[DFT (PBEsol)] InRuY2 in P4/mmm, #123: 300 K nanowire resistivity for a square cross section 8 nm on a side = 23.3 μΩ·cm
[PBEsol with the coupling to phonons] Pa3Te in Pm-3m: γ = 12.14 mJ/(mol K²)
[r2SCAN meta-GGA] AlZnLi in Imma, #74: density ρ = 3.34 g/cm³, energy relative to competing phases = 33 meV/atom, cohesive energy per atom = 2.36 eV atom⁻¹, DOS at EF = 0.19 per eV per atom
[r2SCAN meta-GGA] Hg2Sb3Br in C2/c, #15: high-frequency relative permittivity = 13.03